{"compound": "low-density amorphous InGaZnO4 (4.75 g/cm³)", "system": "nearest metal to an H on metal at an O vacancy holding one H (charge +1)", "method": "HSE06 ΔSCF on r2SCAN geometries", "remark": "not checked against measurements; a learned potential made the glass; some sites include a lasting rearrangement of the glass", "Ga 2p binding energy shift scatter (1σ, 13 sites where the selected atom is Ga) [eV]": 0.33}